GdNi (Cmcm, #63), -2.4% axial strain in the [001] direction; GGA-PBE; longest Gd–X distance (X = first-shell neighbor): 3.040 Å; average strain perpendicular to the loading direction: 1.119 %
GdYGe2 (Amm2, #38); GGA-PBEsol; longest Gd–X distance (X = first-shell neighbor): 3.197 Å
GdFePt (Imma, #74), +2.4% isotropic strain within the (001) plane; GGA-PBE; longest Gd–X distance (X = first-shell neighbor): 3.354 Å; lattice strain Δd/d0 of the (001) planes: -2.513 %